{"formula": "VB4 (vanadium boride)", "sg": "Pnnm", "xc": "r²SCAN", "V/N [Å^3/atom]": 7.8}
{"formula": "Ag2CuSbO4", "sg": "P1", "xc": "r2SCAN+rVV10", "remark": "the magnetic order is undecided", "maximum local moment m_max [μB]": 0.80, "magnetization [T]": 0.12, "absolute spin polarisation at the Fermi level [%]": 77, "E(lowest non-FM order) − E(FM) [meV per magnetic atom]": 0.0}
{"formula": "BaMnNb4O8 (barium manganese niobium oxide)", "sg": "P4/m", "xc": "r²SCAN", "bulk modulus B0 [GPa]": 188}
{"formula": "Ba4Zn3Fe2Si3O16", "sg": "P2_1", "xc": "r²SCAN", "ΔHf [eV atom⁻¹]": -2.64}
{"formula": "SnO2(N2O4)", "sg": "P21/c", "xc": "r2SCAN+rVV10", "net spin moment [μB/atom]": 0.00}
{"formula": "SrTi2H6 (strontium titanium hydride)", "sg": "Cmcm", "xc": "r²SCAN", "V/N [Å^3/atom]": 14.7}
{"formula": "Rb7Li5Cd3Mn2Fe2S14", "sg": "Cm", "xc": "r2SCAN+rVV10", "V/N [Å^3/atom]": 23.3}
{"formula": "Mn3As (manganese arsenide)", "sg": "Cmcm", "xc": "r2SCAN+rVV10", "maximum local moment m_max [μB]": 3.86, "magnetization [T]": 0.00, "absolute spin polarisation at the Fermi level [%]": 0.00}
{"formula": "Cs4Sb2IBr2Cl9", "sg": "I-4m2", "xc": "r²SCAN", "bulk modulus B0 [GPa]": 11}
{"formula": "Fe7Ge (iron germanide)", "sg": "I4/mmm", "case": "(114) slab", "xc": "r²SCAN", "vacuum work function [eV]": 4.74}
{"formula": "NbGe3 (niobium germanide)", "sg": "P4_2/mnm", "xc": "r²SCAN", "calculated electronic band gap [eV]": 0.00}
{"formula": "SrCoN", "sg": "P42/mmc", "xc": "r²SCAN", "density [g/cm^3]": 5.26, "formation energy ΔEcp relative to the most competing phases [meV/atom]": 10, "crystal binding energy relative to isolated atoms [eV atom⁻¹]": 4.35, "electronic density of states at the Fermi level N(EF) [per eV per atom]": 0.06}